DFT results

## PdBi14Br16 (P-1, triclinic)
a search for hops corrected in HSE06 (with a learned potential, which alone relaxed some or all structures) results
remark: here with no correction for the supercell's size
HSE06 migration energy for vacancy-mediated Br diffusion along the most favorable pathway: 0.59 eV